Calculated properties

## hexagonal GaN, S_{N}-Fᵢ pair, charge 0, Cs symmetry, local vibrational mode: the 7th highest of 7, mostly of atoms other than the defect's F, in a phonon gap
r2SCAN meta-GGA results
remark: its lab check passed, but had no case like this
ω_harm: 373 cm⁻¹
harmonic frequency with ³⁴S substituted for ³²S at a site 2.35 Å from the defect's F: 366 cm⁻¹

## a-GaZnO (Ga:Zn = 1:2), O atom (bonded to 1 Ga and 2 Zn at 1.79 to 1.96 Å) (the lower in coupling of 2 such), non-defective cell, melt-quench realization 6
r2SCAN with semicore states results
remark: such values missed their lab check; a learned potential made the glass
NQCC C_Q for ¹⁷O: 4.87 MHz